HSE06 gives monoclinic Y<sub>2</sub>O<sub>2</sub>(SeO<sub>3</sub>) (No. 14) a computed bandgap of 5.8 eV.

HSE06 gives orthorhombic CaAlO(BO<sub>3</sub>) (No. 37) a computed bandgap of 6.5 eV.